Simulation summary

m-ZrO2, (Ga_Zr + Vac_O) complex, charge 0, spin 1/2, on the O site with 3 Zr at a mean 2.09 Å, about C1 symmetry, nucleus: Zr with 7 O at 2.06 to 2.29 Å, 3.4 Å from the atom with the most spin | r²SCAN on HSE06 geometries (remark: hardly checked against measurements for such a metal; this charge is never the stable one; much of the isotropic part may be the PAW potential's error; the isotropic part is numerically unsure by about 3 MHz; the orbital term is left out, and may be large; the isotropic part lacks core polarization; in a test radical the isotropic part was over 25% off the all-electron value) | isotropic component of the ⁹¹Zr hyperfine tensor: -8.62 MHz
HfZrO4 (Pc, monoclinic), (C_O + Y_Hf) complex, polar orthorhombic phase, Hf and Zr in alternate (001) planes, charge 0, spin 1/2, on the O site with 2 Hf and 2 Zr at a mean 2.19 Å, about C1 symmetry, nucleus: Zr with 7 O at 1.99 to 2.28 Å, 4.54 Å from the atom with the most spin | r²SCAN on HSE06 geometries (remark: this charge is never the stable one; the isotropic part is numerically unsure by about 3 MHz; the isotropic part lacks core polarization; in a test radical the isotropic part was over 25% off the all-electron value) | isotropic component of the ⁹¹Zr hyperfine tensor: -5.92 MHz